Computed values

gaseous CH3CH2CH2CH by ωB97M-V//ωB97X-D3(BJ) (remark: not checked against measurements; a ground state's spin is unsure) → adiabatic electron affinity 0.58 eV
gaseous Mo(CO)5(PH3), name: pentacarbonyl(phosphine)molybdenum by ωB97M-V//ωB97X-D3(BJ) (remark: not checked against measurements; the ion is at best metastable) → adiabatic electron affinity 0.30 eV, anion vertical detachment energy 0.44 eV
gaseous C2F5I, name: pentafluoroiodoethane by r2SCAN-D4//ωB97X-D3(BJ) (remark: not checked against measurements) → adiabatic electron affinity 1.58 eV, anion vertical detachment energy 2.79 eV
gaseous ZnH(OEt), name: ethoxohydridozinc by r2SCAN-D4//ωB97X-D3(BJ) (remark: not checked against measurements; the ion is at best metastable) → adiabatic electron affinity 0.05 eV, anion vertical detachment energy 0.98 eV
gaseous ZrCl2(OCH2CF3), name: dichloro(2,2,2-trifluoroethoxo)zirconium by ωB97M-V//ωB97X-D3(BJ) (remark: not checked against measurements) → adiabatic electron affinity 1.21 eV
gaseous CoCp(C2H4)2, name: (cyclopentadienyl)bis(ethylene)cobalt by B2GP-PLYP-D3(BJ)//ωB97X-D3(BJ) (remark: not checked against measurements; the double hybrid and the other functionals disagree) → adiabatic electron affinity -1.48 eV, anion vertical detachment energy -0.07 eV
gaseous B(tBu)Cl2, name: (tert-butyl)dichloroborane by r2SCAN-D4//ωB97X-D3(BJ) (remark: not checked against measurements) → adiabatic electron affinity 0.38 eV, anion vertical detachment energy 1.38 eV
gaseous Zn(NC4H8), name: (pyrrolidino)zinc by ωB97M-V//ωB97X-D3(BJ) (remark: not checked against measurements) → adiabatic electron affinity 1.43 eV
gaseous AlH2(NEt2), name: (diethylamido)dihydridoaluminium by PBE0-D3(BJ)//ωB97X-D3(BJ) (remark: not checked against measurements; the ion is at best metastable) → adiabatic electron affinity 0.09 eV, anion vertical detachment energy 0.69 eV
gaseous BMe(NHtBu), name: (tert-butylamido)(methyl)boron by ωB97M-V//ωB97X-D3(BJ) (remark: not checked against measurements) → adiabatic electron affinity 0.09 eV
gaseous WOCl3(PMe3), name: trichlorooxo(trimethylphosphine)tungsten by ωB97M-V//ωB97X-D3(BJ) (remark: not checked against measurements) → adiabatic electron affinity 1.89 eV
gaseous SiH3O, name: siloxy radical by ωB97M-V//ωB97X-D3(BJ) → adiabatic electron affinity 3.17 eV
gaseous SiHFClI, name: chlorofluoroiodosilane by PBE0-D3(BJ)//ωB97X-D3(BJ) (remark: not checked against measurements) → adiabatic electron affinity 0.89 eV, anion vertical detachment energy 2.64 eV
gaseous B(allyl)Me2, name: (allyl)dimethylborane by PBE0-D3(BJ)//ωB97X-D3(BJ) (remark: not checked against measurements; the ion is at best metastable) → adiabatic electron affinity -0.52 eV, anion vertical detachment energy 1.37 eV
gaseous SiH2Br2, name: dibromosilane by ωB97M-V//ωB97X-D3(BJ) (remark: not checked against measurements) → adiabatic electron affinity 0.66 eV, anion vertical detachment energy 2.60 eV
gaseous GaCl(dmp), name: chloro(3-dimethylaminopropyl)gallium by ωB97M-V//ωB97X-D3(BJ) (remark: not checked against measurements) → adiabatic electron affinity 1.36 eV